Simulation summary

PBEsol on HSE06 geometries run on 4H-silicon carbide in P6₃mc, vacancy-F pair (V_Si–F_C), 4H polytype, charge 0, spin 1/2, on the hexagonal site of C and the quasi-cubic site of Si, about C1 symmetry, nucleus: Si with 4 C at 1.83 to 1.90 Å, 1.83 Å from the atom with the most spin, the 3rd highest in isotropic coupling's size of 3 such (remark: the isotropic part lacks core polarization) finished: isotropic ²⁹Si hyperfine coupling a = 18.2 MHz, axial ²⁹Si hyperfine coupling b (A∥ = a + 2b) = -1.02 MHz
r²SCAN on HSE06 geometries run on diamond cubic silicon in Fd3̄m, vacancy-Al pair (V_Si–Al_Si), charge 0, spin 1/2, about C2h symmetry, nucleus: Si with 4 Si at 2.34 to 2.36 Å, 2.36 Å from the atom with the most spin, mean of 4 alike (remark: sensitive to the k-mesh; the isotropic part lacks core polarization) finished: isotropic ²⁹Si hyperfine coupling a = -3.64 MHz, axial ²⁹Si hyperfine coupling b (A∥ = a + 2b) = -2.20 MHz
r²SCAN on HSE06 geometries run on β-silicon nitride in P6₃/m, Au on the Si site, charge +1, spin 1, about C1 symmetry, nucleus: Si with 4 N at 1.70 to 1.76 Å, 1.76 Å from the atom with the most spin (remark: the isotropic part lacks core polarization) finished: isotropic ²⁹Si hyperfine coupling a = 6.05 MHz, axial ²⁹Si hyperfine coupling b (A∥ = a + 2b) = -0.19 MHz
HSE06 run on alpha-quartz silica, Si self-interstitial, charge +1, spin 1/2, about C1 symmetry, nucleus: Si with 3 O at 1.59 to 1.62 Å and 1 Si at 2.30 Å, 2.3 Å from the atom with the most spin (remark: the state is in doubt; the isotropic part lacks core polarization) finished: isotropic ²⁹Si hyperfine coupling a = -271 MHz, axial ²⁹Si hyperfine coupling b (A∥ = a + 2b) = -16.7 MHz